AgAuTe [C222] by r²SCAN+rVV10 -> volumetric mass density 9.45 g/cm3, E_hull (compound itself excluded from the hull) 35 meV/atom, cohesion energy 3.21 eV/atom, DOS(E_F) 0.02 per eV per atom
MnLiSb [P6_3mc] by HSE -> calculated band gap E_g 1.2 eV
Ir6Y7Cl2 [I4/mmm] by r²SCAN+rVV10 -> volumetric mass density 10.04 g/cm3, E_hull (compound itself excluded from the hull) 34 meV/atom, cohesion energy 6.38 eV/atom, DOS(E_F) 0.25 per eV per atom
NbAs2S2 [R3m] by r²SCAN+D3 -> volume 20 Å3/atom
VBaLiO4 [I-4] by r²SCAN -> volumetric mass density 3.98 g/cm3, E_hull (compound itself excluded from the hull) 37 meV/atom, cohesion energy 5.69 eV/atom
LuMgSn [I4/mmm] by r²SCAN+rVV10, for the best-conducting or the mean polarisation (remark: above a zero of ε1 at 1.49 eV that is too damped to count) -> energy of the first plasmon for the polarisation of highest conductivity or averaged over polarisations 14.06 eV
ScTlSe2 [R-3m], temperature: 600, bands: hse06, carriers: electrons, doping: 19 by r²SCAN's bands fitted to HSE06's (with spin-orbit coupling) -> HSE06+SOC band gap of the bands used 0.88 eV
W2Se3S [P-6m2] by r²SCAN+D4 -> smallest energy separation to the next band among states near the valence band maximum 0.31 eV, lowest hole effective mass in any crystal direction 0.79 mₑ, VB1–VB2 splitting at the VBM 0.35 eV, avg. intralayer hole eff. mass 0.79 mₑ